{"compound": "amorphous SiO2 with a surface OH density of 4.1 nm⁻²", "system": "reaction O-H* + Zr(NMe2)4 → O-Zr(NMe2)3* + HNMe2 (first ligand exchange), 1.45 nm² cell", "method": "r2SCAN+rVV10", "remark": "one patch of a glass that a learned potential made; other bonds change too; the saddle covers only a later part of the step", "zero-point correction to the activation barrier (from the start of the path) [eV]": -0.01, "ZPE contribution to the barrier height measured from the separated reactants [eV]": 0.09}
{"compound": "Si0.5Ge0.5(100)-(2×1):H (one H per dimer atom)", "system": "etch step (*Ge)SiH3 + *Ge-H → *Ge + *Ge + SiH4(g) (SiH4 leaving, with a neighbour's H; once the site has reacted with 2 H2), at the Si that starts bonded to H at 1.48, H at 1.48, H at 1.49 and Ge at 2.39 Å, whose 2.39 Å bond breaks, 1.22 nm² cell", "method": "r2SCAN+rVV10", "remark": "one random arrangement of the alloy", "zero point correction to the reaction barrier [eV]": -0.06}
{"compound": "(000-1) face of 4H-SiC with a monolayer of H, one on each top C atom", "system": "etch step (*Si)3CH + O(g) → (*Si)3C• + OH(g) (O• taking H), 0.98 nm² cell", "method": "r2SCAN+rVV10", "remark": "on the hexagonally stacked one of this polytype's two terraces; the gas has taken charge in one state, which semilocal DFT tends to put too low", "ZPVE correction to the activation barrier from the adsorbed state [eV]": -0.08, "ZPE correction to E_ads before reaction [eV]": 0}
{"compound": "otherwise clean silicon (001) surface with (2×1) terraces separated by rebonded SB steps", "system": "reaction CH3* + H* → CH4(g) (recombinative desorption) at the two atoms of the upper terrace's last dimer (Si-CH3 and Si-H), 4.73 nm² cell", "method": "r2SCAN+rVV10", "remark": "the steps were kept buckled, though a level form with spins is lower in some methods", "change in activation barrier due to zero-point energy [eV]": -0.09}